First-principles data

According to SevenNet-0 (machine-learned potential), Mn3Ir2Al3 in P-6m2 has a lowest zone-center optical phonon frequency (negative if imaginary) of -82.18 cm-1. At the rev-vdW-DF2 level, BN in P-6m2 shows a lowest zone-center optical phonon frequency (negative if imaginary) of 52.37 cm-1. At the PBEsol level, lithium manganese oxide (Li₂MnO₂) in Immm (remark: not the ground state; doubtful: the run may have ended in a false, metastable or unconverged electronic or spin state) shows a lowest zone-center optical phonon frequency (negative if imaginary) of 262.7 cm-1. According to PET-OMat-S (machine-learned potential), zirconium titanium nitride (ZrTiN₂) in P4/mmm ([001] axis strained by +1%, remaining dimensions unchanged) has a lowest zone-center optical phonon frequency (negative if imaginary) of 213.3 cm-1. According to PBEsol, SrBiO₂I in Cmcm ((010) biaxial strain, ε∥ = +1%, ε⊥ = 0) has a lowest zone-center optical phonon frequency (negative if imaginary) of 50.28 cm-1, an average high-frequency dielectric constant of 5.018 and an orientationally averaged refractive index in the long-wavelength limit of 2.240. At the PBE level, sodium tin antimonide (NaSnSb) in P4/nmm (remark: doubtful) shows a lowest zone-center optical phonon frequency (negative if imaginary) of 23.39 cm-1. At the rVV10 level, WSTe in P3m1 shows a lowest zone-center optical phonon frequency (negative if imaginary) of 105.8 cm-1. At the EAM (force field) level, Co₅Ni₂Cu intermetallic in P3m1 shows a lowest zone-center optical phonon frequency (negative if imaginary) of 50.32 cm-1.